Simulation summary

Compound; Symmetry; Case; Theory; Remark; Result
Ni_5/β-Mo2N(001) (bare surface); -; minimum-energy configuration found, non-reacted with the surface; RPBE; "the same calculation in r2SCAN+rVV10 missed its lab check; rests on an intact structure that is metastable against reacting with the surface; the flat form isn't level"; energy cost of dividing into two surface-bound clusters with 3 and 2 atoms 0.59 eV
one Cs atom on free-standing monolayer 1T-PtSe2 with one Se vacancy in the upper face; -; where it lands from above; r2SCAN+rVV10; -; "q_Bader(Cs) 0.86 e; Hirshfeld magnetic moment of Cs 0.01 μB; net spin magnetization 1 μB; nearest-neighbor Cs–Pt distance 3.73 Å"
reaction RuO(cymene)* → Ru(cymene)* + O* on Ru(0001); -; cymene: p-cymene; r2SCAN+rVV10//rev-vdW-DF2; this method puts whole depositions too far uphill; reaction energy at infinite separation of the adsorbed species -0.58 eV
the gas-phase dissociative electron attachment e⁻ + As(NMe2)2 → As(NMe2) + NMe2⁻; -; -; ωB97M-V//ωB97X-D3(BJ); "not checked against measurements; a ground state's spin is unsure"; thermodynamic threshold (T = 0 K) 1.88 eV
two-atom system of uncharged Ca and Y in free space; -; most stable electronic state found, E = 0 for the dissociated atoms; scalar-relativistic PBE0; not checked against measurements; "E_int at R = 0.6 Å 812.8 eV; E_int at R = 0.7 Å 506.0 eV; E_int at R = 0.8 Å 322.8 eV; E_int at R = 0.9 Å 207.1 eV; E_int at R = 1 Å 136.1 eV; E_int at R = 1.1 Å 91.65 eV"
atomic N adsorbed on bare bixbyite In2O3(111); -; coverage 0.56 per nm²; rev-vdW-DF2//r2SCAN+rVV10; "not checked against measurements; the gap nearly closes, so it's sensitive to the cell and method; a bond of the surface opens"; "electronic adsorption energy ΔE_ads, exothermic negative -2.58 eV; adsorption energy using one-half the total energy of free N2 as the zero 2.58 eV"
Mo; Im-3m; fully relaxed (112)[11-1] shear deformation; PBEsol; "the same calculation in r2SCAN missed its lab check; in r2SCAN an instability sets in before the peak"; ideal shear strength (first maximum of the true stress) 22.3 GPa
tetragonal (P42/nmc) HfO2 with La on 3.12% of the cation sites, Al on 3.12% of the cation sites and compensating vacancies on 1.56% of the O sites; -; stress-free, one quasi-random Hf30LaAlO63 cell; HSE06 on r2SCAN+rVV10 geometries; "not checked against measurements; the tetragonal cell is distorted, and is tetragonal only on average"; computed bandgap (counting any defect levels) 5.96 eV
Al(CH3)Br2 adsorbed on Al-terminated Al3Ta(110); -; -; rev-vdW-DF2; -; "ΔE_ZPE upon adsorption 0 eV; net charge of the adsorbed species by Bader analysis -0.86 e; work function change upon adsorption at one adsorbate per 1.4 nm² 0.35 eV; highest harmonic wavenumber of the adsorbate 3003 1/cm"
2H-AlN; -; Ir substitutional on Al (Ir_Al), +2 charge state, excluding phonon scattering by free carriers, isotropic average; HSE06 (partly with r2SCAN force constants) + T-matrix and Boltzmann transport; "the same calculation in r2SCAN missed its lab check on dopants that give free carriers; the defect's scattering is probably a little low; from a small supercell, whose images affect the defect strongly"; "critical defect concentration for a 10% drop in κL at room temperature 1.3e+18 cm⁻³; critical defect concentration for a 50% drop in κL at room temperature 3e+19 cm⁻³"
wet-etch step in which NH3 in water breaks the Si-O bond of the SiO2 cluster model Si(OH)F2-OSiH3; -; plus 3 explicit H2O, etchant conc. 1 M, proceeding associatively; DLPNO-CCSD(T)/CBS//B3LYP-D4 plus ωB97M-V/SMD solvation; this method missed its lab check; "ΔG of the reactant complex vs. separated reactants (25 °C) 1.4 kJ/mol; ΔG of TS1 for Si-N bond formation at 25 °C with respect to the separate reactants 38.3 kJ/mol; free energy of intermediate 1 (adduct) at 25 °C with respect to the separated reactants 12.0 kJ/mol; G_rel(TS2) at 25 °C (Si–O bond making, isolated reactants = 0) 47.9 kJ/mol; Gibbs free energy of the second intermediate (adduct) relative to the separated reactants at 25 °C 36.2 kJ/mol; Gibbs free energy of TS3 (3 H transfers) relative to the separated reactants at 25 °C 74.6 kJ/mol"
gas-phase dissociation InH2(OiPr)⁻ → InH(OiPr)⁻ + H; -; -; ωB97M-V//ωB97X-D3(BJ); not checked against measurements; dissociation energy at 0 K 1.79 eV
Si-O cleavage by aqueous HF/HCl in a Si(OH)2F-OSi(OH)3 cluster representing SiO2; -; explicit solvation by 3 extra waters, 1 molar etchant in preassociated form, associative channel; PBE0-D3(BJ)/SMD//B3LYP-D4; this method missed its lab check; "activation free energy at 25 °C (largest rise from the reactants or any earlier minimum) 37.5 kJ/mol; log10 k (Eyring, per bond, k in s⁻¹, 25 °C, 1 M preassociated etchant) 6.2"
underdense amorphous InGaZnO4 of density 5.24 g/cm³; -; "O atom (bonded to 1 In and 2 Ga; 2.97 Å from the defect) at an O vacancy (charge +2; the missing O was bonded to 2 Ga and 1 Zn; nearest metals Zn at 1.7 Å, Ga at 2.6 Å, Ga at 2.8 Å, Ga at 3.6 Å and Ga at 3.7 Å)"; HSE06 on r2SCAN geometries; "such values missed their lab check; a learned potential made the glass; includes a lasting rearrangement of the glass"; nuclear quadrupole coupling constant C_Q of ¹⁷O 6.14 MHz
aqueous conversion of [YF3(OH)(H2O)2]⁻ (distorted octahedral, singlet) to [YF3(OH)(H2O)3]⁻ (capped trigonal prismatic, singlet); -; equation balanced using liquid H2O; ωB97M-V/SMD//B3LYP-D4 with no outer waters; not checked against measurements; ΔG⦵ at 25 °C 25.1 kJ/mol
bare TiN(100) versus amorphous SiO2 with 4.1 OH per nm²; -; "initial uptake of WF6 after the inhibitor (dimethylamino)trimethylsilane (100 Pa; a full layer wherever it stays), precursor at 10 Pa"; transition-state theory on optB88-vdW//r2SCAN+rVV10 (no better than guessing on published processes); "r2SCAN+rVV10 missed its lab check on sticking probabilities; first steps on ideal surfaces, not a film's selectivity; one patch of a glass that a learned potential made; the limits are for a further step that takes 1 s or no time; the slab has a lower form; this approach missed its lab check on selectivity"; "lower-bound estimate of the decadic logarithm of the uptake-rate ratio of TiN(100) to SiO2 at 250 °C 11.3; upper limit of the base-10 logarithm of the uptake rate on TiN(100) relative to SiO2 at 250 °C 17.0"